Calculated properties

Formula  Space group  Theory  Remark  Magnetic moment [Bohr magnetons per atom]
hexagonal KOs2In6Sn3  P6/mmm  DFT-r2SCAN  -  0.0
hexagonal LiBeN  P-6m2  r2SCAN+rVV10  -  0.0
hexagonal LaHBr2  P63/mmc  r2SCAN+rVV10  -  0.0
LuPt2Si2  P4/nmm  DFT-r2SCAN  -  0.0
rock-salt ScSb  -  DFT-PBE  -  0.0
Cs4Sb2Br3Cl9  R3m  HSEsol  -  0.1
NaLiCr2S4  Imma  DFT-r2SCAN  -  0.8
monoclinic Sr2ScIrO6  P21/c  DFT-r2SCAN  -  0.2
trigonal K11Nb11V6O48  P-3m1  r2SCAN+rVV10  -  0.0
monoclinic K4Ac7Cl25  P21/m  DFT-r2SCAN  -  0.0
Cu9O8  Pmmm  DFT-r2SCAN  -  0.0
monoclinic MoCl2  C2/m  r2SCAN+U+rVV10  -  1.3
monoclinic VReO6  P21  r2SCAN+rVV10  -  0.0
monoclinic Zr2CrFeGe2  P21/m  DFT-r2SCAN  -  0.0
hexagonal Nb2VOs3  P63/mmc  DFT-r2SCAN  -  0.0
orthorhombic MgIr5B3  Imm2  DFT-r2SCAN  -  0.0
Cs2ReI6  Fm-3m  DFT-r2SCAN  -  0.0
LiMnH2  P4/mmm  DFT-r2SCAN  -  0.0
cubic Cs2LiAlCl6  Fm-3m  PBE0  -  0.0
orthorhombic ReOCl2  Immm  r2SCAN+rVV10  -  0.0
Gd2CdSb4  P-4m2  DFT-r2SCAN  -  0.0
CsFeO2  P63mc  r2SCAN+U  -  0.0
cubic Li2IrTl  Fm-3m  DFT-r2SCAN  -  0.0
Y2B7C  Pmc21  DFT-r2SCAN  -  0.0
tetragonal LiCuMnS2  P4222  DFT-r2SCAN  -  0.0
tetragonal LiRuRhSb  P4/nmm  DFT-r2SCAN  -  0.0
hexagonal Sr3CoO5  P63mc  r2SCAN+U  the magnetic order is undecided  0.6
Zr2Mn2TlAl  Cmcm  DFT-PBE  -  0.0
monoclinic Ca2CrMoO6  P21/c  r2SCAN+U  -  0.0
hexagonal Zr2AlN  P63/mmc  DFT-r2SCAN  -  0.0
trigonal Ac2ThO4Br2  P-3m1  r2SCAN+rVV10  -  0.0
orthorhombic CsBi  P212121  HSE06+D3  -  0.0